First-principles data

DFT-r2SCAN gives Zn on Si's site next to interstitial O in diamond cubic Si (Fd-3m) (charge 0) (remark: such values missed their lab check; one k-point can split like atoms by about 0.3 eV; the frozen core may make Si's shifts 10 to 20% too large) a mean initial-state Si 2p binding energy shift of 2 atoms at 6.2 Å from the defect centre, relative to the pristine crystal of -0.13 eV.